| crystal | space group | functional | volume [Å^3/atom] |
|---|---|---|---|
| Ba2SrHg2 | P4/mbm | r2SCAN+rVV10 | 39 |